At the SevenNet-l3i5 (machine-learned potential) level, RuNbO4 (Cmmm) (+1.5% shear strain between [001] and [010]) shows an energy relative to the unstrained structure of 0.412 meV/atom and a shearing stress (τ) of 0.765 GPa.
According to PBE+D3(BJ), tetradymite-type Sb<sub>2</sub>SeTe<sub>2</sub> (+1% biaxial strain in the (0001) plane) has an energy relative to the unstrained structure of 1.406 meV/atom and an avg. in-plane stress (+ = tension) of 0.758 GPa.
At the GW (G0W0 from LDA) level, Al2CS (P3m1) shows a theoretical lowest direct band-gap energy E<sub>dir</sub> of 2.968 eV.
According to PBEsol, Mo2GaC MAX phase (P63/mmc) (+1.5% biaxial strain in the (0001) plane, other dimensions held) has a mean NN distance of 2.278 Å, a minimum distance from Mo to its nearest neighbors of 2.114 Å and a maximum distance from Mo to its first-shell neighbors of 2.114 Å.
At the PET-MAD-S 1.6+D3(BJ) (machine-learned potential) level, YSc<sub>2</sub>N<sub>3</sub> (No. 164) shows a shear modulus (VRH average) of 149.6 GPa, an aggregate Young's modulus Y (VRH) of 349.7 GPa, a second-order elastic constant C<sub>11</sub> of 366.0 GPa, a second-order elastic constant C<sub>12</sub> of 79.77 GPa, a second-order elastic constant C<sub>13</sub> of 75.97 GPa and a second-order elastic constant C<sub>33</sub> of 390.9 GPa.
At the PBE+U level, ordered MgGe<sub>0.5</sub>Si<sub>0.5</sub>O<sub>3</sub> (No. 146) shows an electron band mass of 0.40 m_0.
At the r2SCAN level, SiO2 (Cc) (-3.6% uniaxial strain along [010], other dimensions held) shows an energy relative to the unstrained structure of 4.933 meV/atom and an axial stress under uniaxial loading (tensile positive) of -2.539 GPa.
According to r2SCAN, InAlAsBi (No. 156) (on the lattice of InAlAsSb) (remark: without LO-TO splitting) has a highest optical phonon frequency at Γ of 298 cm-1.
At the LDA+SOC level, ordered Sn<sub>0.25</sub>Ge<sub>0.375</sub>Si<sub>0.375</sub> (No. 156) (remark: doubtful: it includes the strain energy of another functional's geometry) shows a ΔH<sub>f</sub> of 0.1 eV per atom.
At the PBE0@PBE level, SnO<sub>2</sub> (No. 154) shows a theoretical energy gap of 4.0 eV. Experiment gives SnO2 (phase not stated) a band gap of 3.5 eV (approximate value, undoped n-type).
At the PBE level, magnesite (MgCO<sub>3</sub>) (+1.5% biaxial strain in the (11-20) plane) shows an electron band mass of 1.13 m_0.
At the PBEsol level, Pb2SeTe (R-3m) shows an a-axis lattice constant of 4.436 Å, a lattice parameter c of 21.71 Å, a ρ of 8.362 g/cm³ and a mean NN distance of 3.102 Å.